First-principles data

[r2SCAN meta-GGA] Ga5N3P2 (R-3m, rhombohedral): energy of formation = 0.1 eV/atom
[revTPSS] Cs2SrCd2S4 (C2/m) (remark: doubtful: it includes the strain energy of another functional's geometry): energy of formation = -1.2 eV/atom
[HSE06 hybrid DFT] Li4Sb2Sr (R-3m, rhombohedral): energy of formation = -0.9 eV/atom
[r2SCAN meta-GGA] NbO8YZr2 (I-4, tetragonal): energy of formation = -3.6 eV/atom
[WC] O4ScV (C2/m, monoclinic) (remark: doubtful: it includes the strain energy of another functional's geometry): energy of formation = -3.0 eV/atom
[MACE-MPA-0 (machine-learned potential)] Cd2SiO4 (I4/mmm): energy of formation = -1.7 eV/atom
[PET-OMat-S (machine-learned potential)] LaNiPdZn (R3m, rhombohedral): energy of formation = -0.5 eV/atom
[r2SCAN meta-GGA] ordered LiBa0.5Ca0.5P (P-3m1, trigonal): energy of formation = -1.2 eV/atom
[r2SCAN+SOC] InNbSn (Cmcm, orthorhombic): energy of formation = 0.0 eV/atom
[DFT (PBEsol)] Ga4O8Si (C2/m, monoclinic): energy of formation = -2.1 eV/atom
[BEEF-vdW] LiFeO3 (R-3): energy of formation = -1.4 eV/atom
[r2SCAN+rVV10] Be4HgSSe4 (R3m, rhombohedral): energy of formation = -0.8 eV/atom
[PET-OMat-S (machine-learned potential)] InNTi2 (R3m, rhombohedral): energy of formation = -1.1 eV/atom
[RPA@r2SCAN] AlBiO6Sr2 (I4/m, tetragonal) (remark: doubtful: it includes the strain energy of another functional's geometry): energy of formation = -2.5 eV/atom
[MS-B86bl] HgZnS2 (I-42d) (remark: doubtful: it includes the strain energy of another functional's geometry): energy of formation = -0.4 eV/atom
[DFT (PBEsol)] CaZr2SO8 (Cmmm): energy of formation = -2.5 eV/atom
[r2SCAN meta-GGA] Ge3Si (P3m1): energy of formation = 0.0 eV/atom
[r2SCAN+D3(BJ)] CaLa2O6V (R-3, rhombohedral): energy of formation = -3.4 eV/atom
[HSE06 hybrid DFT] Ga2O5Zn2 (R3m, rhombohedral): energy of formation = -1.7 eV/atom
[DFT (PBEsol)] In8Bi7P (F-43m): energy of formation = 0.1 eV/atom
[r2SCAN meta-GGA] YZrSn (P4/nmm): energy of formation = -0.7 eV/atom
[HSE06 hybrid DFT] GaAlNP (R3m): energy of formation = -0.5 eV/atom
[HSE06 hybrid DFT] BaGa4La (P6/mmm, hexagonal): energy of formation = -0.7 eV/atom
[r2SCAN meta-GGA] NiRh2 (Immm): energy of formation = 0.1 eV/atom
[r2SCAN+D3(BJ)] AgGaSe3Zn (Cm, monoclinic): energy of formation = -0.6 eV/atom
[SCAN] ILa2Zn2 (P-6m2, hexagonal): energy of formation = -0.9 eV/atom
[DFT-LDA] In3N7Sc4 (R3m, rhombohedral) (remark: doubtful: it includes the strain energy of another functional's geometry): energy of formation = -1.3 eV/atom
[MS-B86bl] Al3GeSr2 (Pmm2, orthorhombic): energy of formation = -0.4 eV/atom
[optB88-vdW] CuScSe2 (P-42_1m, tetragonal): energy of formation = -1.2 eV/atom
[optPBE-vdW] Ba2CaPbTe4 (P2/m, monoclinic): energy of formation = -1.5 eV/atom
[rSCAN] HfNb2Pt (P4_2/mmc, tetragonal) (remark: doubtful: it includes the strain energy of another functional's geometry): energy of formation = -0.5 eV/atom
[HSE06 hybrid DFT] C3GeSi4 (I-42m, tetragonal) (remark: doubtful: it includes the strain energy of another functional's geometry): energy of formation = 0.1 eV/atom